crystal & space group & method & area-weighted mean surface energy from the Wulff construction [J/m^2] & fractional area of the dominant set of symmetry-equivalent faces on the Wulff polyhedron [%] & equilibrium morphology flatness & elongation of the equilibrium morphology & equilibrium crystal shape (ECS) sphericity Ψ & energy of formation of a 5 nm nanocrystal [eV per atom] \\
\hline
CsLa4AlTiTa4O20 & P-1 & r2SCAN & 0.39 & 75 & 5.65 & 1.03 & 0.57 & -3.287 \\